GGA-PBEsol predicts that the (10-10) surface of Al₃ZnLa₃Si₂ [P-62m] (6.2 Å film) has a work function of 2.63 eV.